Calculated properties

Crystal & Space group & Theory & Result \\
\hline
Hf2MnRh & No. 123 & r²SCAN & Mn NQCC (absolute value) 22.4 MHz; frequency of the uppermost Mn NQR line 6.71 MHz; EFG tensor eigenvalue Vzz for Rh 7.85 ×10²¹ V/m²; EFG asymmetry parameter η at the Rh site 0.00 \\
C26H39Cl2N2O4Sc & No. 5 & r2SCAN+rVV10 & Sc NQCC (absolute value) 14.7 MHz; frequency of the uppermost Sc NQR line 2.90 MHz; EFG tensor eigenvalue Vzz for Cl 3.72 ×10²¹ V/m²; EFG asymmetry parameter η at the Cl site 0.12; Cl NQCC (absolute value) 7.35 MHz; frequency of the uppermost Cl NQR line 3.68 MHz \\
C19H17NS & No. 2 & r2SCAN+rVV10 & S NQCC (absolute value) 53.2 MHz; frequency of the uppermost S NQR line 27.9 MHz \\
NaNiCo3O8 & C2/m & r2SCAN+U & Ni NQCC (absolute value) 5.87 MHz; frequency of the uppermost Ni NQR line 2.93 MHz \\
K2CaCd2O4 & C2/m & r²SCAN & Ca NQCC (absolute value) 2.51 MHz; frequency of the uppermost Ca NQR line 0.498 MHz; EFG tensor eigenvalue Vzz for Cd -20.0 ×10²¹ V/m²; EFG asymmetry parameter η at the Cd site 0.30 \\
Ba2CrUS6 & C2/m & r²SCAN & Cr NQCC (absolute value) 0.606 MHz; frequency of the uppermost Cr NQR line 0.305 MHz \\
LiVP2O7 & No. 4 & r2SCAN+U & V NQCC (absolute value) 9.91 MHz; frequency of the uppermost V NQR line 2.11 MHz \\
CsCrP2Se5S2 & No. 5 & r2SCAN+rVV10 & S NQCC (absolute value) 30.6 MHz; frequency of the uppermost S NQR line 15.7 MHz \\
Hf3RuN & Cmcm & r²SCAN & N NQCC (absolute value) 0.370 MHz; frequency of the uppermost N NQR line 0.337 MHz \\
Rb2PdCl4 & No. 123 & r2SCAN+rVV10 & Cl NQCC (absolute value) 35.1 MHz; frequency of the uppermost Cl NQR line 17.6 MHz \\
UMn2Ge2 & I4/mmm & r²SCAN & Ge NQCC (absolute value) 46.4 MHz; frequency of the uppermost Ge NQR line 7.72 MHz \\
Ti2FeNiIr2In2 & No. 115 & r²SCAN & In NQCC (absolute value) 34.0 MHz; frequency of the uppermost In NQR line 5.25 MHz \\
Nb2Mn3Co & No. 194 & r²SCAN & Mn NQCC (absolute value) 11.7 MHz; frequency of the uppermost Mn NQR line 3.29 MHz; EFG tensor eigenvalue Vzz for Co -4.22 ×10²¹ V/m²; EFG asymmetry parameter η at the Co site 0.09; Co NQCC (absolute value) 42.8 MHz; frequency of the uppermost Co NQR line 9.17 MHz \\
LaAuInGa2 & Imm2 & r²SCAN & In NQCC (absolute value) 208 MHz; frequency of the uppermost In NQR line 32.5 MHz \\
NiCr2S4 & No. 12 & r²SCAN & Cr NQCC (absolute value) 4.33 MHz; frequency of the uppermost Cr NQR line 2.18 MHz \\
ScNi2RhB & P4/mmm & r²SCAN & B NQCC (absolute value) 0.063 MHz; frequency of the uppermost B NQR line 0.031 MHz \\
CrNi6In & No. 123 & r²SCAN & In NQCC (absolute value) 20.9 MHz; frequency of the uppermost In NQR line 3.48 MHz \\
SrCuGa3 & No. 107 & r²SCAN & Cu NQCC (absolute value) 6.29 MHz; frequency of the uppermost Cu NQR line 3.15 MHz \\
Y2HfNiCu2Al3 & No. 38 & r²SCAN & Cu NQCC (absolute value) 10.4 MHz; frequency of the uppermost Cu NQR line 5.20 MHz \\
Mg2Co3P & No. 166 & r²SCAN & Co NQCC (absolute value) 34.7 MHz; frequency of the uppermost Co NQR line 7.39 MHz; EFG tensor eigenvalue Vzz for P -3.16 ×10²¹ V/m²; EFG asymmetry parameter η at the P site 0.00 \\
La2Pt4Al3Ge & No. 115 & r²SCAN & Ge NQCC (absolute value) 18.3 MHz; frequency of the uppermost Ge NQR line 3.05 MHz \\
C6H4CuNO2 & No. 43 & r2SCAN+rVV10 & Cu NQCC (absolute value) 55.9 MHz; frequency of the uppermost Cu NQR line 28.5 MHz \\
YNi2AsN & Cmcm & r²SCAN & N NQCC (absolute value) 2.02 MHz; frequency of the uppermost N NQR line 1.76 MHz \\
Mg14NiMnO16 & No. 123 & r2SCAN+U & Mn NQCC (absolute value) 15.9 MHz; frequency of the uppermost Mn NQR line 4.76 MHz \\
Na3Zn4F12 & No. 204 & r²SCAN & Zn NQCC (absolute value) 2.23 MHz; frequency of the uppermost Zn NQR line 0.668 MHz; EFG tensor eigenvalue Vzz for F 12.0 ×10²¹ V/m²; EFG asymmetry parameter η at the F site 0.15 \\
LuMn6Ge6 & No. 191 & r²SCAN & Mn NQCC (absolute value) 36.0 MHz; frequency of the uppermost Mn NQR line 10.0 MHz \\
MgZn2Fe3O8 & No. 166 & r2SCAN+U & Zn NQCC (absolute value) 0.974 MHz; frequency of the uppermost Zn NQR line 0.292 MHz; EFG tensor eigenvalue Vzz for Fe 2.43 ×10²¹ V/m²; EFG asymmetry parameter η at the Fe site 0.34 \\
LiBe2PH2 & No. 11 & r²SCAN & Be NQCC (absolute value) 0.275 MHz; frequency of the uppermost Be NQR line 0.138 MHz; EFG tensor eigenvalue Vzz for P 0.36 ×10²¹ V/m²; EFG asymmetry parameter η at the P site 0.98 \\
CaGd4ON4 & No. 87 & r²SCAN & Gd NQCC (absolute value) 360 MHz; frequency of the uppermost Gd NQR line 184 MHz; EFG tensor eigenvalue Vzz for O -0.21 ×10²¹ V/m²; EFG asymmetry parameter η at the O site 0.00; O NQCC (absolute value) 0.129 MHz; frequency of the uppermost O NQR line 0.039 MHz \\
CuIn2PSe2 & No. 119 & r2SCAN+rVV10 & In NQCC (absolute value) 83.5 MHz; frequency of the uppermost In NQR line 12.8 MHz; EFG tensor eigenvalue Vzz for P 0.29 ×10²¹ V/m²; EFG asymmetry parameter η at the P site 0.00; EFG tensor eigenvalue Vzz for Se -15.2 ×10²¹ V/m²; EFG asymmetry parameter η at the Se site 0.56 \\
Sr2Au2In & No. 15 & r²SCAN & In NQCC (absolute value) 35.9 MHz; frequency of the uppermost In NQR line 5.56 MHz \\
Mn2Sb2O7 & Fd-3m & r2SCAN+U & Sb NQCC (absolute value) 6.51 MHz; frequency of the uppermost Sb NQR line 1.95 MHz \\